Calculated properties

HSE06 predicts that Ga2AlCo2Ir [I4mm] (remark: doubtful) has a ΔE_mix vs. P4/mmm IrCo2Al3 and P4/mmm IrCo2Ga3 of 3.698 meV/atom.